monoclinic zirconia, Rh-on-Zr substitution, charge -2, spin 1/2, about C1 symmetry, nucleus: Zr with 7 O at 1.98 to 2.27 Å, 3.26 Å from the atom with the most spin by DD-PBE0 on HSE06 geometries (remark: not checked against measurements; this charge is never the stable one) → C_Q(⁹¹Zr) -35.4 MHz